Si (space group No. 96) was studied in optPBE-vdW, where its theoretical lowest direct band-gap energy E_dir equals 1.461 eV. When Si (phase not stated) is measured, the smallest direct gap is 3.4 eV (4.2 K, at the Γ point).